DFT results

With GGA-PBEsol, we obtain for a (110) slab of Co-Ga-Al compound Co2GaAl (P4/mmm, No. 123) (8.0-Å-thick slab) a mean distance to the closest neighbouring atom of 2.412 angstrom, a slab thickness d between the centres of the outermost atoms of 6.427 angstrom and a shortest nearest-neighbor distance of 2.368 angstrom.
Calculations on a neutral As vacancy (site 3 of 4) in In2Al3As4Sb (R3m) (30-atom cell, from the pure elements) with MACE-MPA-0+D3(BJ) (machine-learned potential) yield an energy of formation of 2.0 eV.
Calculations on a (110) slab of Ni-Co-Pt-Al compound NiCoPtAl3 (P4mm, No. 99) (6.1-Å-thick slab) with GGA-PBE yield a WF of 4.8 eV.
With GGA-PBEsol, we obtain for a thin film exposing the (010) face of Ta-W-Mo compound TaWMo (roughly 14 angstroms thick, using the ordered phase's crystallographic axes) a computed band gap of 0.0 eV.
Calculations on the point defect Ta_{V} in scandium niobium vanadium boride (ScNb2VB4) (Amm2, No. 38) (1 out of 4) with GGA-PBE yield a DOS within ~0.4 eV of EF of 0.439 states/eV per atom.
Calculations on the (100) surface of WGe2 (I4/mmm) (8.3 Å film) with GGA-PBEsol yield a WF of 4.8 eV.
With GGA-PBEsol, we obtain for the neutral point defect Pt_{Li} in lithium platinum fluoride (LiPtF6) (R-3, No. 148) (periodic cell with 32 atoms) a DOS within ~0.4 eV of EF of 0.529 states/eV per atom.
With GGA-PBEsol, we obtain for the neutral point defect V_{Cd} (site 4 of 5) in cadmium mercury sulfide (Cd5HgS6) (P3m1, No. 156) (36 atoms per supercell, pure elements as reference) an energy of formation of 3.9 eV.